Simulation summary

barium iron oxide BaFe₆O₁₀ (F23, no. 196)
functional: r2SCAN+U
shear modulus: 26 GPa
Young's modulus: 70 GPa

barium ruthenium zinc antimonide Ba₂Ru₂ZnSb₄ (Pm, no. 6)
functional: r2SCAN
energy of formation: -0.6 eV/atom

NaLiHgO2 (P4/nmm), (001) surface
functional: r2SCAN
surface energy: 0.4 J/m2

MgB₅₀C₂ (P-42m, no. 111)
functional: r2SCAN
density: 2.51 g/cm³
cohesive energy: 6.21 eV/atom